Computed values

According to r2SCAN+D3(BJ), InAsO4 (Cmcm) has a computed largest gap near E_F of 2.322 eV and a computed energy gap between occupied and unoccupied states of 2.322 eV.
At the hybrid DFT (HSE06) level, Nb2Ni2GeSi (Pmc2_1) shows a density of states N(E) averaged over approximately E_F ± 0.4 eV of 0.421 states/eV per atom.
At the HSEsol level, HfZrSe6 (P-1) shows a computed energy band gap of 1.05 eV.
According to hybrid DFT (HSE06), TiMnIrGe (F-43m) has a computed minimum direct band gap of 2.023 eV.